First-principles data

According to r2SCAN on HSE06 geometries, Se on O's site in β-Ga2O3 (C2/m) (charge +3, spin 1/2, on the O site with 3 Ga at a mean 1.91 Å, about C1 symmetry, nucleus: Ga with 5 O at 1.89 to 2.03 Å and 1 Se at 2.63 Å, 2.63 Å from the atom with the most spin) (remark: this charge is never the stable one; the isotropic part lacks core polarization; in a test radical the isotropic part was over 25% off the all-electron value) has an isotropic hyperfine parameter a(⁶⁹Ga) of -28.7 MHz and an axial hyperfine coupling constant b of ⁶⁹Ga (with A∥ = a + 2b) of 6.48 MHz. At the r2SCAN+rVV10 level, the reaction Si-Si + H2 → Si-H + H-Si of one molecule with one Si-Si bond in amorphous Si<sub>44</sub>O<sub>66</sub> cell representing SiOₓ at x = 1.5 (at one 2.36 Å Si–Si bond selected for a low-lying TS, attacked centre linked to 2 O and 2 Si, leaving centre to 2 O and 2 Si with its back bonds at 97°, 115° and 117° to that bond) (remark: the glass is a bond-switching model; other bonds change too; the highest of 2 saddles) shows a zero-point vibrational energy (ZPVE) correction to the saddle-point energy relative to the free molecule and the gas-free glass of 0.08 eV. According to r2SCAN on HSE06 geometries, a single vacancy next to a substitutional bismuth impurity in Si (charge +1, spin 1, about Cs symmetry, nucleus: Bi with 3 Si at 2.74 to 2.77 Å, part of the defect, 3.31 Å from the atom with the most spin) (remark: the ground state is unsure) has a spin density integrated over the atom's Voronoi cell of 0.020 electrons. At the HSE06 level, a regular Si-Si bond with added OH near the interface of SiO2 on Si0.75Ge0.25(001) strained to Si (distance from interface 1 into the Si<sub>0.75</sub>Ge<sub>0.25</sub>: 1.6 Å) (remark: one site in one model; a lower structure may be missing; its depth differs with its charge; not checked against measurements) shows an OH-radical binding energy (bound if >0), q = 0 before and after binding of 2.21 eV. According to rev-vdW-DF2, the reaction Rh(C2H4)2(acac)* → Rh(C2H4)2* + acac* on Rh(111) precovered with 10.2 Si per nm² (1.57 nm² cell, acac: acetylacetonate) (remark: this method missed its lab check on clean surfaces' barriers; the surface itself rearranges; a bond is so stretched that an adsorbate may be little more than its pieces; an adsorbed state may be short-lived; the saddle has no imaginary mode on a rigid slab) has an intrinsic activation energy of the surface step, from the adsorbed reactant of 0.08 eV. According to PBEsol on HSE06 geometries, In on Ge's site next to a vacancy of Ge in diamond-cubic Ge (Fd-3m) (at the measured lattice, charge 0, spin 1/2, about C2h symmetry) (remark: probably depends on the cell's size; sensitive to the k-mesh) has a total spin population on the Ge atoms of 0.99 electrons and a total spin population on the In atoms of 0.01 electrons. At the HSE06 level, magnesium at the aluminum position next to lanthanum at the aluminum position in sapphire (Al<sub>2</sub>O<sub>3</sub>) (charge 0, spin 1/2, about C1 symmetry, nucleus: Mg with 6 O at 1.89 to 2.27 Å, part of the defect, 2.27 Å from the atom with the most spin) (remark: the sign means little, as η is near 1) shows a ²⁵Mg nuclear quadrupole coupling constant of 8.80 MHz and a η<sub>EFG</sub> of 1. At the rev-vdW-DF2 level, AlI3 adsorbed on Al/Ni-terminated NiAl(110) precovered with 3.2 CH2CHCH2 per nm² (0.94 nm² cell) (remark: this method missed its lab check on clean surfaces; the layer rearranges into a higher form than its reference, and a lower one may exist) shows a surface binding energy of the adsorbate, E<sub>b</sub> (negative if bound) of -1.76 eV. At the HSE06 level, an O vacancy close to an interface in the HfO<sub>2</sub>:Al/SiO<sub>2</sub>/Si(001) stack (2.3 Å into the amorphous SiO2 from interface 2, the first interface of SiO2 with HfO2, total charge 0, reaction: Si-Si + H2 → Si-H + H-Si) (remark: one path at one site in one model; an end point may not be fully relaxed; the path dips below its start; not checked against measurements) shows a formation energy of the initial state from the neutral site and gas-phase H<sub>2</sub> of 0.09 eV. According to r2SCAN+rVV10, the etch step (*N)2(*NH)SiF + Cl(g) → (*N)2SiClF + *NH• (Cl• breaking the Si-N back bond (to *NH), from the Si side) on β-Si<sub>3</sub>N<sub>4</sub>(0001) slab whose surface carries 6.0 F atoms and 6.0 NH species per nm² (periodic surface cell, 1.50 nm² in area) (remark: other bonds change too; without the halogen atom's spin-orbit coupling) has a zero-point vibrational energy correction to the reaction energy, separated reactants to product of -0.01 eV. According to r2SCAN on HSE06 geometries, gallium at the silicon position next to gallium at the silicon position in α-quartz SiO<sub>2</sub> (P3<sub>2</sub>21, trigonal) (q = -1, S = 1/2, approximately C1 symmetry) has a total spin population on the Ga atoms of -0.01 electrons, a total spin population on the O atoms of 1.01 electrons and a total spin population on the Si atoms of 0.00 electrons. According to PBEsol on HSE06 geometries, a nitrogen vacancy next to a boron-on-nitrogen antisite defect in h-BN (P6<sub>3</sub>/mmc, hexagonal) (at the measured lattice, charge 0, spin 1/2, about Cs symmetry, nucleus: B with 2 N at 1.39 to 1.40 Å, 2.71 Å from the atom with the most spin) has a ¹¹B isotropic HFCC of -7.12 MHz, a dipolar hyperfine coupling T of ¹¹B (A∥ = a<sub>iso</sub> + 2T) of 0.48 MHz, a C<sub>Q</sub>(¹¹B) of -4.15 MHz and a spin density integrated over the atom's Voronoi cell of 0.003 electrons. At the r2SCAN with HSE06 band edges level, hafnium at the magnesium position in normal spinel MgAl<sub>2</sub>O<sub>4</sub> (remark: a further charge may be stable) shows a lower limit of the stable charge states of -1 e. At the harmonic transition-state theory on r2SCAN+rVV10//rev-vdW-DF2 level, H<sub>2</sub>* → 2 H* on ethylbenzene-precovered Ru(10-15) (2.4 PhEt nm⁻²) (1.69 nm² cell, PhEt: ethylbenzene) (remark: the same calculation in rev-vdW-DF2 missed its lab check on clean surfaces' barriers; getting through the layer probably has a higher barrier; no saddle, as the path falls straight to the products) shows a log10 of the reverse rate constant in s⁻¹ at 300 °C, per site at unit coverages of 1.4 and a log10 γ (reaction probability per gas-phase collision with the surface, no blocking by the layer, 300 °C) of -0.8. According to PBEsol, polar orthorhombic (Pca21) ZrO2 with Eu on 6.25% of the cation sites and compensating vacancies on 1.56% of the O sites (stress-free, one quasi-random Zr30Eu2O63 cell) (remark: not checked against measurements) has a K<sub>VRH</sub> of 206 GPa and a Hill average of the shear modulus, μ<sub>H</sub> of 92 GPa. According to r2SCAN-D4/SMD//B3LYP-D4 with no outer waters, the aqueous conversion of [Pb(C2H5O7P2)(H2O)3]⁻ (roughly square pyramidal, singlet, ligand bound by 2 phosphoryl O, protonated at alcohol O and phosphoryl O) to [Pb(C2H5O7P2)]⁻ (trigonal pyramidal, singlet, ligand bound by 3 phosphoryl O, protonated at alcohol O and phosphoryl O) (balanced by liquid water; ligand, in any protonation state: 1-hydroxyethane-1,1-diphosphonate) (remark: not checked against measurements) has a ΔG°(25 °C) of -14.7 kJ mol⁻¹. According to HSE06, a single arsenic vacancy near the interface of fully strained In<sub>0.5</sub>Al<sub>0.5</sub>As on (001)-oriented In<sub>0.5</sub>Ga<sub>0.5</sub>As (distance into In<sub>0.5</sub>Ga<sub>0.5</sub>As from interface 1: 6.6 Å, first coordination shell of 2 Ga and 2 In) (remark: one site in one model; the defect moves or rebonds away from this site; not converged with the cell's size; this method missed its lab check) has an effective correlation energy U for defect charge q = -2 of -0.18 eV. At the LAK + Landauer transport level, the Σ5 (210)[001] symmetric tilt GB in CsCl-type RuAl with Cu on Ru sites (2.51 solute atoms/nm²) (remark: the same calculation in r2SCAN missed its lab check on pure metals' clean boundaries; the solute hardly binds there; the solute's site lies off the boundary plane; may not be converged) shows a change in specific resistance relative to the clean grain boundary of 0.080 fΩ m², an area-normalized resistance of 2.03 fΩ m², a 1 − T̄ (T̄ = mean electron transmission probability) of 73.0 % and a Landauer conductance per unit area of 0.3598 ×10¹⁵ S/m². According to RPBE at r2SCAN's lattice, Ag on Zn's site next to N on O's site in wurtzite ZnO (P63mc) (charge 0, C1 symmetry, atom: the defect's N, with 3 Zn and 1 Ag as neighbours) has a highest single-atom vibrational wavenumber in a 72-site cell with one k-point and all other atoms frozen of 566 cm⁻¹. According to r²SCAN, Pca2₁ HfO<sub>2</sub> with 3.12% Mg on cation sites, compensated by vacancies on 1.56% of O sites ((001) film with ε<sub>xx</sub> = ε<sub>yy</sub> = +2% in the film plane, one Hf<sub>31</sub>MgO<sub>63</sub> SQS supercell, homogeneous reversal, former spacer layers carrying the polarization afterwards and former polar layers acting as spacers) (remark: the same calculation in r2SCAN+rVV10 missed its lab check; real films switch at far lower fields) has a forward intrinsic coercive field (maximum-slope estimate from the switching path) of 34.7 MV/cm and an E<sub>c</sub> (intrinsic, max. path slope, backward) of 26.6 MV/cm. According to PBE0-D3(BJ)/SMD//B3LYP-D4 with 12 explicit outer waters, the formation of [Ni(C<sub>5</sub>H<sub>7</sub>O<sub>2</sub>)<sub>2</sub>(H<sub>2</sub>O)<sub>2</sub>] and 2 H<sub>2</sub>O from [Ni(C<sub>5</sub>H<sub>7</sub>O<sub>2</sub>)(H<sub>2</sub>O)<sub>4</sub>]⁺ and C<sub>5</sub>H<sub>7</sub>O<sub>2</sub>⁻ in aqueous solution (ligand, in any protonation state: acetylacetonate) (remark: the same calculation in ωB97M-V/SMD missed its lab check; the method's mean absolute error on like measurements is 3.3 log units) has a log10 of the stability constant at 25 °C of 7.9. At the r²SCAN level, sulfur at the oxygen position next to magnesium at the hafnium position in baddeleyite-type HfO<sub>2</sub> (q = +2, 3-fold coordinated O site, host O–Hf bond lengths 2.04–2.14 Å) (remark: such values missed their lab check) shows an initial-state O 1s core-level shift ΔE<sub>B</sub> with respect to the perfect crystal for the atom at 3.2 Å from the defect centre of 0.56 eV, an initial-state O 1s core-level shift ΔE<sub>B</sub> with respect to the perfect crystal for the atom at 3.3 Å from the defect centre of 0.60 eV, an initial-state O 1s core-level shift ΔE<sub>B</sub> with respect to the perfect crystal for the atom at 3.5 Å from the defect centre of 0.50 eV, an initial-state O 1s core-level shift ΔE<sub>B</sub> with respect to the perfect crystal for the atom at 3.7 Å from the defect centre of 0.46 eV, an initial-state O 1s core-level shift ΔE<sub>B</sub> with respect to the perfect crystal for the atom at 3.8 Å from the defect centre of 0.92 eV and an initial-state O 1s core-level shift ΔE<sub>B</sub> with respect to the perfect crystal for the atom at 4.7 Å from the defect centre of 0.56 eV. According to PBEsol on r2SCAN geometries, Y substituted at the W position in non-crystalline W<sub>39</sub>Si<sub>23</sub>N<sub>38</sub> (arithmetic mean over sites) (remark: not checked against measurements; a learned potential made the glass) has a substitutional defect formation energy (bulk Y and bulk W reservoirs) of -1.38 eV. According to HSE06, an O vacancy near the interface of SiO<sub>2</sub> deposited on the polar faces of GaN (1.1 Å into the amorphous SiO2 from interface 2, the N face, (000-1), of GaN against SiO2, total charge +1, reaction: Si-H-Si → Si-Si + H on a nearby anion) (remark: one path at one site in one model; not checked against measurements) has an E<sub>a</sub> (forward) of 1.90 eV, a back-reaction barrier, E<sub>b</sub>,rev of 2.20 eV and a ΔE<sub>rxn</sub> of -0.30 eV.